Within DFT-HSE06, a Ta–Mg defect pair (TaHf–MgHf) in ferroelectric orthorhombic HfO2 is found to have a binding energy (positive if they attract) (Fermi level at mid-gap) of 0.50 eV.